DFT results

Formula  Space group  Theory  Result
Y₂Cu₄GaAl₃  P-4m2, no. 115  r2SCAN  nearest neighbours (Cu–Al) 2.39 Å; nearest neighbours (Cu–Ga) 2.46 Å; nearest neighbours (Y–Cu) 3.14 Å
TaNi4Zn5  P4/mmm  r2SCAN  nearest neighbours (Ni–Zn) 2.46 Å; nearest neighbours (Ta–Zn) 2.79 Å
Ca2RhAgC  P4/mmm  r2SCAN  nearest neighbours (Rh–C) 1.91 Å; nearest neighbours (Ca–C) 2.57 Å; nearest neighbours (Ca–Ag) 3.20 Å
GeSiCl  P-3m1  r2SCAN+rVV10  nearest neighbours (Si–Cl) 2.06 Å; nearest neighbours (Ge–Si) 2.39 Å
Heusler Ru₂FeSn  -  r2SCAN  nearest neighbours (Ru–Fe) 2.68 Å; nearest neighbours (Ru–Sn) 2.68 Å
CsSrP  P4/nmm, no. 129  r2SCAN+rVV10  nearest neighbours (Sr–P) 3.05 Å; nearest neighbours (Cs–P) 3.51 Å
Sr₂Pd₄Zn₃Sn  P-4m2, no. 115  r2SCAN  nearest neighbours (Pd–Zn) 2.54 Å; nearest neighbours (Pd–Sn) 2.65 Å; nearest neighbours (Sr–Zn) 3.33 Å
Ba₂NiSb₂  C2/m, no. 12  r2SCAN+rVV10  nearest neighbours (Ni–Sb) 2.48 Å; nearest neighbours (Ba–Sb) 3.50 Å
KLa₅S₈  I-4, no. 82  r2SCAN  nearest neighbours (La–S) 2.89 Å; nearest neighbours (K–S) 3.07 Å
ScAg₇  Fm-3m, no. 225  r2SCAN  nearest neighbours (Ag–Ag) 2.93 Å; nearest neighbours (Sc–Ag) 2.93 Å
Rb₃BiPu₃S₈  R-3m, no. 166  r2SCAN+rVV10  nearest neighbours (Pu–S) 2.76 Å; nearest neighbours (Bi–S) 2.82 Å; nearest neighbours (Rb–S) 3.32 Å
Rb2SiBrCl5  I4mm  r2SCAN+rVV10  nearest neighbours (Si–Cl) 2.22 Å; nearest neighbours (Si–Br) 2.43 Å; nearest neighbours (Rb–Br) 3.49 Å
CrSeBr  Pmmn  r2SCAN+rVV10  nearest neighbours (Cr–Br) 2.51 Å; nearest neighbours (Cr–Se) 2.51 Å
SrNiCuSi  P-6m2, no. 187  r2SCAN  nearest neighbours (Ni–Si) 2.35 Å; nearest neighbours (Cu–Si) 2.39 Å; nearest neighbours (Sr–Ni) 2.95 Å; nearest neighbours (Sr–Cu) 3.04 Å
Bi₆TcO₁₂  P-1, no. 2  r2SCAN  nearest neighbours (Tc–O) 1.82 Å; nearest neighbours (Bi–O) 2.13 Å
D022 VPt₃  I4/mmm, no. 139  r2SCAN  nearest neighbours (Pt–Pt) 2.73 Å; nearest neighbours (V–Pt) 2.73 Å
BaYMg4  F-43m  r2SCAN  nearest neighbours (Mg–Mg) 3.12 Å; nearest neighbours (Y–Mg) 3.69 Å; nearest neighbours (Ba–Mg) 3.70 Å
IBr3Cl2  C2/c  r2SCAN+rVV10  nearest neighbours (Br–Cl) 2.40 Å; nearest neighbours (I–Br) 2.57 Å
La₃Rh₄In₂  C2/m, no. 12  r2SCAN  nearest neighbours (Rh–In) 2.69 Å; nearest neighbours (La–Rh) 2.80 Å
La8Sb4Te3  C2/m  r2SCAN+rVV10  nearest neighbours (La–Sb) 3.19 Å; nearest neighbours (La–Te) 3.22 Å
Na₃PdRh₃S₈  R-3m, no. 166  r2SCAN  nearest neighbours (Rh–S) 2.39 Å; nearest neighbours (Pd–S) 2.41 Å; nearest neighbours (Na–S) 2.86 Å
LaNdCu₂O₄  P-3m1, no. 164  r2SCAN  nearest neighbours (Cu–O) 1.80 Å; nearest neighbours (Nd–O) 2.41 Å; nearest neighbours (La–O) 2.43 Å
Hf3Zr3FeGa2  P-62m  r2SCAN  nearest neighbours (Hf–Fe) 2.56 Å; nearest neighbours (Zr–Ga) 2.91 Å
Ag3SnAs7  P21/m  r2SCAN  nearest neighbours (As–As) 2.43 Å; nearest neighbours (Ag–As) 2.61 Å; nearest neighbours (Sn–As) 2.71 Å